First-principles data

gaseous WOBr2⁻, doublet, anion of: dibromooxotungsten
functional: ωB97X-D3(BJ)
harmonic vibrational wavenumber (mode 1 of 6, in increasing order): 61 cm-1
harmonic vibrational wavenumber (mode 2 of 6, in increasing order): 115 cm-1
harmonic vibrational wavenumber (mode 3 of 6, in increasing order): 174 cm-1
harmonic vibrational wavenumber (mode 4 of 6, in increasing order): 226 cm-1
harmonic vibrational wavenumber (mode 5 of 6, in increasing order): 272 cm-1
harmonic vibrational wavenumber (mode 6 of 6, in increasing order): 1047 cm-1

β-Si3N4 (space group P63/m), Ti_Si–C_Si center, charge 0, Cs symmetry, local vibrational mode: the highest of 2, in a phonon gap
functional: HSE06 at r²SCAN's lattice
remark: its lab check passed, but had no case like this; may lie within the host's longitudinal optical band
harmonic vibrational frequency: 770 cm-1